First-principles data

niobium tungsten rhenium sulfide (NbW2ReS8) (Pmm2, no. 25), uniaxially strained by +1.6% along [001] by rev-vdW-DF2 → cell parameter a 3.170 angstrom, lattice parameter b 12.35 angstrom, length of lattice vector c 5.600 angstrom, ρ_calc 6.840 g/cc, mean nearest-neighbor separation 2.416 angstrom, minimum distance from Re to its nearest neighbors 2.403 angstrom
titanium niobium oxide (Ti5NbO10) (Amm2, no. 38) by DFT (LDA) (remark: doubtful: it includes the strain energy of another functional's geometry) → heat of formation -3.2 eV per atom
Li4Cr3NiO8 (R-3m) by PET-OMat-S (machine-learned potential) (remark: not the ground state) → volume 9 Å3/atom
Cs2Te (cesium telluride) (P63/mmc, no. 194) by DFT-PBEsol → volume 46 Å3/atom
intermetallic Ru3Ni (Pmmm, no. 47) by DFT-PBEsol → distance from Ni to its farthest first-shell neighbor 2.641 angstrom
Ti3MoSi3Ge (Pmm2) by PET-MAD-S 1.6 (machine-learned potential) (remark: without LO-TO splitting) → ω_max(Γ) 410 cm-1
Ta2WCN2 (Pm, no. 6), uniaxially strained by +1.2% along [001] by PET-OMat-S (machine-learned potential) → volume 12 Å3/atom
In4S3Se3 (R32, no. 155) by DFT-PBE → volume 25 Å3/atom